Calculated properties

DD-PBE0 on HSE06 geometries run on zinc-blende InP (F-43m), B on In's site next to interstitial H, charge 0, spin 1/2, about C3v symmetry, nucleus: In with 4 P at 2.54 to 2.55 Å, 2.54 Å from the atom with the most spin, mean of 3 alike (remark: this charge is never the stable one; the isotropic part lacks core polarization) finished: isotropic ¹¹⁵In hyperfine coupling a = -69.0 MHz, axial ¹¹⁵In hyperfine coupling b (A∥ = a + 2b) = -1.42 MHz
PBEsol on HSE06 geometries run on bixbyite In2O3 (Ia-3), beryllium substituting for indium (Be_In), charge 0, spin 1/2, on the In site with 6 O at a mean 2.19 Å, about C1 symmetry, nucleus: In with 6 O at 2.13 to 2.28 Å, 4.75 Å from the atom with the most spin (remark: a lower, rearranged state exists; the isotropic part lacks core polarization) finished: isotropic ¹¹⁵In hyperfine coupling a = -62.4 MHz, axial ¹¹⁵In hyperfine coupling b (A∥ = a + 2b) = 3.16 MHz
PBEsol on HSE06 geometries run on InGaZnO4 (P2/m), iridium substituting for gallium (Ir_Ga), Ga and Zn ordered in rows, charge 0, spin 1, about Cs symmetry, nucleus: In with 6 O at 2.15 to 2.23 Å, 3.65 Å from the atom with the most spin, mean of 2 alike (remark: the isotropic part lacks core polarization) finished: isotropic ¹¹⁵In hyperfine coupling a = 2.05 MHz, axial ¹¹⁵In hyperfine coupling b (A∥ = a + 2b) = 0.57 MHz